Calculated properties

rock-salt KBr
functional: GW (G0W0 from r2SCAN)
calculated energy band gap: 6.95 eV
expt.: band gap = 7.4 eV (rock salt, mostly low-temperature values)

Sc4NiPt3Cu4Sn4 (P-43m)
functional: DFT (r2SCAN)
E_form: -0.65 eV/atom